DFT results

At the PBEsol level, PdAl3 [Cmcm, No. 63] shows a bulk modulus B of 103 GPa.
According to r2SCAN, Sr2Mg2ON2 [R-3m, No. 166] has a formation energy from the elements of -1.47 eV/atom.
At the r²SCAN0 level, SnSi23O48 [C2/m, No. 12] shows a formation energy from the elements of -2.89 eV/atom.
According to r²SCAN+rVV10, Na16Hg3Te8 [I4/mmm, No. 139] has a formation energy from the elements of -0.94 eV/atom.